First-principles data

amorphous InGaZnO4 (cooled at 3 K/ps), O atom (bonded to 3 In and 1 Zn; 2.91 Å from the defect) at interstitial H (charge -1; as H on metal; nearest metals In at 1.9 Å, Zn at 1.9 Å, Zn at 2.5 Å, In at 3.2 Å and In at 3.3 Å)
functional: DFT-r2SCAN
remark: such values missed their lab check; a learned potential made the glass; usually not the lowest form at this charge; includes a lasting rearrangement of the glass; the sign means little, as η is near 1
C_Q(¹⁷O): 2.35 MHz
asymmetry parameter η of the electric field gradient tensor: 0.99

amorphous In-Ga oxide (In:Ga = 3:1), O atom (bonded to 4 In; 2.96 Å from the defect) at an O vacancy holding one H (charge +1; as H on metal; the missing O was bonded to 3 In; nearest metals In at 2.0 Å, In at 2.1 Å, In at 2.2 Å, In at 3.7 Å and In at 3.7 Å)
functional: HSE06 on r2SCAN geometries
remark: such values missed their lab check; a learned potential made the glass
C_Q(¹⁷O): 3.43 MHz

amorphous phase of In-Ga-Zn-O with 2:1:1 cation stoichiometry, O atom (bonded to 1 In, 1 Ga and 1 Zn; 3.20 Å from the defect) at interstitial H (charge -1; as H on metal; nearest metals Ga at 1.6 Å, In at 2.1 Å, Ga at 2.9 Å, Ga at 3.3 Å and Ga at 3.7 Å)
functional: DFT-r2SCAN
remark: such values missed their lab check; a learned potential made the glass; usually not the lowest form at this charge; includes a lasting rearrangement of the glass
C_Q(¹⁷O): 4.76 MHz
asymmetry parameter η of the electric field gradient tensor: 0.81

amorphous Ga2O3, O atom (bonded to 4 Ga; 2.95 Å from the defect) at an O vacancy holding one H (charge +1; as H on metal; the missing O was bonded to 3 Ga; nearest metals Ga at 1.7 Å, Ga at 1.9 Å, Ga at 2.5 Å, Ga at 3.1 Å and Ga at 3.5 Å)
functional: DFT-r2SCAN
remark: such values missed their lab check; a learned potential made the glass
C_Q(¹⁷O): 2.55 MHz
asymmetry parameter η of the electric field gradient tensor: 0.10

amorphous In-Ga-Zn oxide (In:Ga:Zn = 4:2:3), O atom (bonded to 3 In and 1 Zn; 3.80 Å from the defect) at interstitial H (charge -1; as H on metal; nearest metals Ga at 1.8 Å, In at 1.8 Å, Zn at 2.5 Å, In at 2.8 Å and Ga at 2.8 Å)
functional: LAK on r2SCAN geometries
remark: such values missed their lab check; a learned potential made the glass; usually not the lowest form at this charge
C_Q(¹⁷O): 2.85 MHz

amorphous phase of In-Ga-Zn-O with 3:1:2 cation stoichiometry, O atom (bonded to 1 In and 3 Zn at 1.89 to 2.30 Å), quenched structure 2, no defects
functional: r2SCAN with semicore states
remark: such values missed their lab check; a learned potential made the glass
C_Q(¹⁷O): 2.03 MHz

amorphous phase of In-Ga-Zn-O with 2:2:1 cation stoichiometry, O atom (bonded to 2 In and 1 Ga at 1.85 to 2.24 Å), quenched structure 1, no defects
functional: LAK on r2SCAN geometries
remark: such values missed their lab check; a learned potential made the glass
C_Q(¹⁷O): 4.61 MHz

a-In2O3, O atom (bonded to 4 In; 3.45 Å from the defect) at an O vacancy holding one H (charge -1; as H on metal; the missing O was bonded to 3 In; nearest metals In at 1.4 Å, In at 1.9 Å, In at 2.3 Å, In at 3.1 Å and In at 3.8 Å)
functional: HSE06 on r2SCAN geometries
remark: such values missed their lab check; a learned potential made the glass; metals trap two of the electrons, and in HSE06 such forms are almost never as stable as charge +1
C_Q(¹⁷O): 3.88 MHz